DFT results

Crystal & Case & Method & Result \\
\hline
Ga(OH)$_2$(H$_2$O)-PH$_2$(aq) & starting species, no attack yet on the dash-marked bond & B3LYP-D4/C-PCM & Ga(central)–P(leaving) bond length 2.334 angstrom \\
the second transition state in the aqueous cleavage of the Ga-P bond of GaCl2(H2O)-PH2 (a cluster model of GaP) by water & 3 further explicit waters, in pure water, hydrolysis; at this point: Ga-P breaks & B3LYP-D4/C-PCM & Ga(central)–P(leaving) bond length 3.022 angstrom; unsigned wavenumber of the imaginary mode 71 cm⁻¹ \\
intermediate species in Ga–P bond rupture through attack of OH⁻ on Ga(OH)$_2$(H$_2$O)-PH$_2$ (a molecular model of GaP) in aqueous medium & 1 further explicit water, etchant at 1 mol/L, hydrolysis; at this point: with the bond broken and no new group other than water on the metal & B3LYP-D4/C-PCM & Ga(central)–P(leaving) bond length 4.205 angstrom \\
third transition state in the aqueous cleavage of the Ga-P bond of Ga(OH)2(H2O)-PH2 (a cluster model of GaP) by acetic acid & 3 further explicit waters, etchant at 1 mol/L, a path on which the metal first binds the new group; at this point: Ga-P breaks & B3LYP-D4/C-PCM & Ga(central)–P(leaving) bond length 3.168 angstrom; unsigned wavenumber of the imaginary mode 39 cm⁻¹ \\
first TS in the Ga-P bond-breaking reaction of OH⁻(aq) with the GaP model cluster Ga(OH)$_2$(H$_2$O)-PH$_2$ & 1 further explicit water, etchant at 1 mol/L, hydrolysis; at this point: Ga-O forms and Ga-P breaks & B3LYP-D4/C-PCM & Ga(central)–P(leaving) bond length 3.287 angstrom; unsigned wavenumber of the imaginary mode 136 cm⁻¹; length of the forming Ga–O bond 2.004 angstrom; angle θ between the incipient bond and the bond to the leaving group (LG) 69 ° \\